DFT results

| crystal | symmetry | case | theory | result |
|---|---|---|---|---|
| PrNiRh | Imma | - | DFT-r2SCAN | bulk modulus 135 GPa |
| Pr3NbO4I6 | P63/m | - | r2SCAN+rVV10 | volume 27.7 Å³/atom |
| Zr4CN3 | R-3m | Zn interstitial | DFT-r2SCAN | binding energy of one added Zn atom -7.06 eV; voltage for one added Zn atom -3.53 V; volume that one added Zn atom takes up 16.3 Å³; change of the cell's net moment with one Zn atom added 0.00 μB |
| NiAs-type titanium arsenide(10-10) | - | - | r2SCAN+rVV10 | work function 4.75 eV |
| Fe12GaSi3 | R-3m | - | DFT-r2SCAN | energy of the cheapest swap of two unlike atoms -0.04 eV |
| thallous nitrate-III | Pnma | - | HSE06 with spin-orbit coupling where it matters, over all directions | electron effective mass 2.93 m_e |
| Heusler Ru2MnSn | - | - | DFT-r2SCAN | calculated band gap 0.00 eV |
| L12 scandium trialuminide | - | N interstitial | DFT-r2SCAN | binding energy of one added N atom 0.59 eV; volume that one added N atom takes up 5.4 Å³; change of the cell's net moment with one N atom added 0.00 μB |
| GdLu3S6 | P21/m | - | DFT-HSE06 | calculated band gap 1.77 eV |
| Sr2La2O5 | Cmce | - | r2SCAN+U ΔSCF, scaled to measurement | estimated energy of Ce³⁺'s lowest 4f-5d absorption 2.55 eV |
| Ca3In2O6 | Pmc21 | - | DFT-r2SCAN | binding energy of a hydrogen-like donor 30.2 meV; orbital radius of a hydrogen-like donor 15.7 Å; static permittivity that screens a point charge 15.1 |
| CdGa4Sb4Se | Cm | (11-4) surface | band alignment in G0W0 (on r2SCAN's bands) | ionisation energy by G0W0 5.33 eV; electron affinity by G0W0 at the most stable face 4.53 eV |